Calculated properties

- Li2CdSnBr6 (R3): optB88-vdW E_form -1.40 eV atom⁻¹
- Mg4CuAl (I422): PET-OMat-S (machine-learned potential) highest zone-center phonon frequency of the computed cell 314.1 cm-1
- RbCu3S2 (C2/m): PET-OMat-S (machine-learned potential) (remark: without LO-TO splitting) ω_max(Γ) 311 cm-1
- LaAgCdSb2 (P3m1), +1.5% shear strain between [11-20] and [1-100]: DFT-HSE06 lowest optical phonon frequency at Γ (imaginary shown as negative) 45.20 cm-1
- BaPdIn (P-6m2): DFT-r2SCAN electronic density of states near the Fermi level (within about 0.2 eV) 0.802 states/eV per atom, average band velocity magnitude at E_F 4.528 10⁵ m/s, direction-averaged Drude plasma frequency 4.436 eV, intraband plasma energy for polarisation parallel to the basal plane 4.819 eV, unscreened plasma frequency along c 3.548 eV, bulk resistivity × MFP, directional mean 15.64 10⁻¹⁶ Ω m²
- ZrTi3P2Se4 (Pm): DFT (LDA) electronic density of states near the Fermi level (within about 0.4 eV) 0.406 states/eV per atom
- MgTi2W (P4/mmm): DFT-PBEsol elastic stiffness constant C13 70.53 GPa, elastic stiffness constant C33 97.76 GPa, elastic stiffness constant C44 51.85 GPa, Poisson's ratio (Voigt–Reuss–Hill average) 0.286, polycrystalline longitudinal sound velocity 4.758 km/s, v_t (polycrystal) 2.603 km/s
- CaSn3Te4 (Pm-3m): PET-OMAD-S (machine-learned potential) v_t (polycrystal) 1.898 km/s, Debye characteristic temperature from elastic data 199.7 K
- Nb2FePtSn2 (I-42d), -1.5% (100) biaxial strain: DFT-r2SCAN lowest optical phonon frequency at Γ (imaginary shown as negative) 99.69 cm-1
- Ag2GeMoN4 (I-4): DFT-PBEsol (remark: doubtful: the gap is so narrow that the bands may be inverted) hole effective mass m_h* harmonically averaged over directions 1.048 m_e
- ZrNiCuAl (F-43m): DFT-r2SCAN E_form -0.53 eV atom⁻¹
- Nb6PtAg (Pm-3): DFT-PBEsol bulk elastic modulus 203 GPa
- LiHfRhPb (F-43m): PET-OMAD-S+D3(BJ) (machine-learned potential) E_form -0.53 eV atom⁻¹
- NaAg3SiSe4 (P-43m): DFT-r2SCAN crystallographic density D_x 4.245 g/cm^3, average nearest-neighbour interatomic distance 2.543 Å, a 6.464 Å, average nearest-neighbor distance at the 4-coordinate Si site 2.314 Å
- L12 Au3Ni: SCAN (remark: doubtful) electronic density of states near the Fermi level (within about 0.2 eV) 0.717 states/eV per atom, average band velocity magnitude at E_F 4.712 10⁵ m/s
- Rb2LuGaBr6 (R-3): PET-OMAD-S (machine-learned potential) E_form -1.58 eV atom⁻¹